Calculated properties

Task: estimate the r2SCAN+SOC result for hexagonal Sn2Cr (No. 180) (ε_biax = +1.5% in the (0001) plane, all other strains zero).
Answer: magnetic moment per atom 1.07 μB/atom

Task: estimate the PBEsol result for monoclinic V5S8 (pentavanadium octasulfide) (No. 12) (+0.5% (100) biaxial strain).
Answer: magnetic moment per atom 0.12 μB/atom